Formula; Space group; Functional; Result
Y2CuCoO6; P2_1/m; r²SCAN+U; "mass per unit volume 6.22 g/cc; decomposition energy (negative if stable) 13 meV per atom"
BaAl2S4; Fdd2; r²SCAN; "mass per unit volume 2.96 g/cc; decomposition energy (negative if stable) 31 meV per atom; cohesive energy (E_coh) 4.71 eV per atom"
Ni2PdF6; P42/mnm; r²SCAN+U; "mass per unit volume 5.16 g/cc; decomposition energy (negative if stable) 15 meV per atom"
Ra2ScNbO6; Amm2; r²SCAN; "mass per unit volume 7.70 g/cc; cohesive energy (E_coh) 6.32 eV per atom"
Ca3Ti2N6; C2/m; r²SCAN; "mass per unit volume 3.31 g/cc; decomposition energy (negative if stable) 73 meV per atom; cohesive energy (E_coh) 5.32 eV per atom"
Li3VS4; P-43m; r²SCAN+rVV10; "mass per unit volume 1.64 g/cc; decomposition energy (negative if stable) 33 meV per atom; cohesive energy (E_coh) 3.99 eV per atom"
Lu3Pt4; R-3; r²SCAN; "mass per unit volume 16.05 g/cc; decomposition energy (negative if stable) -19 meV per atom; cohesive energy (E_coh) 6.43 eV per atom; DOS(EF) 0.33 per eV per atom"
FeBe; Pm-3m; PBE; "mass per unit volume 5.86 g/cc; decomposition energy (negative if stable) 63 meV per atom; cohesive energy (E_coh) 4.47 eV per atom; DOS(EF) 0.99 per eV per atom"